DFT results

compound & case & functional & remark & barrier height from the separately adsorbed reactants [eV] \\
\hline
reaction Mo(PhEt)2* + O* → Mo(cyclo[C(CHCH3)CHCHCHCHCH])(PhEt)* + OH* on Mo(110) precovered with 9.1 O per nm² & 1.75 nm² cell, PhEt: ethylbenzene & rev-vdW-DF2 & this method missed its lab check on clean surfaces' barriers; includes a transfer of charge that depends on the cell, and is probably overstated & 2.02 \\
the reaction cyclo[C(CHCH2)CCCHCH]* + O* → cyclo[C(CHCH)CCCHCH]* + OH* on Ru(10-15) & - & rev-vdW-DF2 & this method missed its lab check & 1.35 \\
surface reaction CHCHCHCHCH* + O* ⟶ CHCHCCHCH* + OH* on the Ni(111) slab & - & RPBE//rev-vdW-DF2 & - & 1.16 \\
reaction MoCl* + H* → Mo* + HCl* on Mo/N-terminated β-Mo2N(001) & - & rev-vdW-DF2 & this method missed its lab check & 2.88 \\
reaction Al(CH$_{3}$)$_{3}$Br* + ScBr$_{2}$* → Al(CH$_{3}$)$_{2}$Br* + Sc(CH$_{3}$)Br$_{2}$* on the Al/Sc-terminated Al$_{3}$Sc(111) surface & - & r²SCAN+rVV10//rev-vdW-DF2 & the same calculation in rev-vdW-DF2 missed its lab check; an adsorbate has partly split; the saddle is only one stage's, and another may be higher; DFT didn't follow the whole path & 0.22 \\
reaction NH$_{2}$* + O* → NH* + OH* on the Al/Rh-terminated RhAl(110) surface & - & rev-vdW-DF2 & this method missed its lab check & 1.14 \\
*MoO$_{2}$Br$_{2}$ + *SiCl$_{3}$ → *MoO$_{2}$Br + *SiBrCl$_{3}$ on Si-terminated tetragonal-phase MoSi$_{2}$(112) & - & optB88-vdW//rev-vdW-DF2 & the same calculation in rev-vdW-DF2 missed its lab check; further bonds break past the saddle & 0.81 \\
the reaction IrCl(CO)3* + AlCl3* → Ir(CO)3* + AlCl4* on Al/Ir-terminated IrAl(110) & - & r²SCAN+rVV10//rev-vdW-DF2 & the same calculation in rev-vdW-DF2 missed its lab check; only an estimate, as no saddle converged; further bonds break past the saddle & 0.27 \\
reaction HCl* + O* → OH* + Cl* on Ni/Si-terminated NiSi(111) precovered with 10.4 O per nm² & supercell area of 1.16 nm² & optB88-vdW//rev-vdW-DF2 & the same calculation in rev-vdW-DF2 missed its lab check on clean surfaces' barriers; the surface itself rearranges; the layer rearranges into a lower form than its reference; the layer has a lower arrangement that the search missed; the layer rearranges into a higher form than its reference, and a lower one may exist; the search may have missed a lower arrangement of the layer; may include a further rebuilding of the surface; the top lies below the separated reactants or products & -0.33 \\
reaction Ti(NH)Cl$_{2}$* + H* → Ti(NH)Cl* + HCl* on the N/Ti-terminated TiN(100) surface & - & optB88-vdW//rev-vdW-DF2 & the same calculation in rev-vdW-DF2 missed its lab check; the path may rise further; a much lower path may exist; only an estimate, as no saddle converged; a reactant or product has no intact minimum & 2.64 \\
reaction Rh(acac)(CO)2* + H* → Rh(CO)2* + Hacac* on Rh(111) precovered with 10.2 H per nm² & 1.57 nm² cell, Hacac: acetylacetone (enol), acac: acetylacetonate & rev-vdW-DF2 & this method missed its lab check on clean surfaces' barriers; the barrier may be too low, as DFT didn't follow the whole path; DFT didn't follow the whole path & 1.69 \\
NH$_{3}$(a) + Cl(a) → NH$_{2}$(a) + HCl(a) on CoSi$_{2}$(111) (Si-terminated) & - & rev-vdW-DF2 & this method missed its lab check; a lower minimum lies just before the saddle & 1.08 \\
reaction Ni(iPr-amd)2* + H* → Ni(iPr-amd)* + HiPr-amd* on Ni-terminated δ-Ni2Si(100) (axes b < a < c) & HiPr-amd: N,N'-diisopropylacetamidine, iPr-amd: N,N'-diisopropylacetamidinate & RPBE//rev-vdW-DF2 & only an estimate, as no saddle converged & 1.58 \\
the reaction CoCl2* + Al* → AlCl* + CoCl* on Al/Co-terminated CoAl(110) & - & rev-vdW-DF2 & this method missed its lab check; the saddle is only one stage's, and another may be higher; a lower minimum lies just before the saddle; DFT didn't follow the whole path & 0.05 \\
surface reaction HI_ads + Cl_ads → HCl_ads + I_ads on Co(0001) & - & RPBE//rev-vdW-DF2 & - & 0.07 \\
surface reaction CH$_{3}$CHO* + O* ⟶ CH$_{3}$CO* + OH* on the W(110) slab & - & r²SCAN+rVV10//rev-vdW-DF2 & the same calculation in rev-vdW-DF2 missed its lab check & 1.62 \\
reaction N(CH$_{3}$)$_{2}$* + NH$_{3}$* → HN(CH$_{3}$)$_{2}$* + NH$_{2}$* on the Hf/N-terminated HfN(100) surface & - & RPBE//rev-vdW-DF2 & the program warned about an electronic state; a lower minimum lies just before the saddle; the top lies below the separated reactants or products & 0.03 \\
surface reaction NH$_{3}$* + O* ⟶ NH$_{2}$* + OH* on the Ir(111) slab & - & RPBE//rev-vdW-DF2 & - & 0.96 \\
Al(C$_{2}$H$_{5}$)$_{3}$I* + TaI$_{4}$* → Al(C$_{2}$H$_{5}$)$_{2}$I* + Ta(C$_{2}$H$_{5}$)I$_{4}$* on Al$_{3}$Ta(110) (Al termination) & - & r²SCAN+rVV10//rev-vdW-DF2 & the same calculation in rev-vdW-DF2 missed its lab check & 1.50 \\
NH$_{3}$(a) + F(a) → NH$_{2}$(a) + HF(a) on NbSi$_{2}$(10-12) (Si-terminated) & - & rev-vdW-DF2 & this method missed its lab check & 1.20 \\
surface reaction NH$_{3}$(ads) + Cl(ads) → NH$_{2}$(ads) + HCl(ads) on the Si-terminated (011) surface of MnP-type RhSi (lattice parameters b < a < c) & - & RPBE//rev-vdW-DF2 & a lower minimum lies just before the saddle & 1.27 \\
reaction of adsorbed Si$_{3}$H$_{8}$ with adsorbed Cl to give adsorbed SiH$_{3}$SiH$_{2}$SiH$_{2}$ and HCl on silicon-terminated IrSi(011) (lattice constants b < a < c) & - & r²SCAN+rVV10//rev-vdW-DF2 & the same calculation in rev-vdW-DF2 missed its lab check; only an estimate, as no saddle converged; further bonds break past the saddle & 0.18 \\
reaction Ti(N(CH3)2)2Cl* + Al(CH3)3Cl* → Ti(N(CH3)2)2(CH3)Cl* + Al(CH3)2Cl* on Al-terminated γ-TiAl(110) & - & r²SCAN+rVV10//rev-vdW-DF2 & the same calculation in rev-vdW-DF2 missed its lab check; a lower minimum lies just before the saddle; only an estimate, as no saddle converged; the slab's lower magnetic state isn't used & 1.69 \\
Ti(C$_{2}$H$_{5}$)Br$_{3}$(a) + H(a) → TiBr$_{3}$(a) + C$_{2}$H$_{6}$(a) on Al$_{3}$Ti(110) (Al-terminated) & - & r²SCAN+rVV10//rev-vdW-DF2 & the same calculation in rev-vdW-DF2 missed its lab check & 0.85 \\